Calculated properties

amorphous HfO2 with 6.7 OH/nm², HfCl4 adsorbed on a full inhibitor layer of phenylphosphonic acid (bound by PhPO3H2 + OH* → PC6H5O3* + H* + H2O; 3.3 per nm²), lateral cell area: 1.19 nm² / optB88-vdW//r2SCAN+rVV10 (remark: not checked against measurements; includes a rearrangement of the surface; it binds more strongly between the inhibitors; one patch of a glass that a learned potential made) / molecular adsorption energy (negative if bound): -1.17 eV
bare TiN(100), MoCl5 adsorbed on a full inhibitor layer of octylphosphonic acid (bound by OctPO3H2 → PC8H18O3* + ½ H2; 5.0 per nm²), less one molecule per cell,, 1.78 nm² cell / optB88-vdW//r2SCAN+rVV10 (remark: not checked against measurements; the adsorbed precursor is ionized, so this holds only at about one per cell) / molecular adsorption energy (negative if bound): -1.62 eV
W (110), bare, tricarbonyl(trimethylenemethane)ruthenium adsorbed on a full inhibitor layer of aniline (bound by aniline → C6H6N* + ½ H2; 2.7 per nm²), lateral cell area: 1.48 nm² / r2SCAN+rVV10 (remark: not checked against measurements) / molecular adsorption energy (negative if bound): -0.72 eV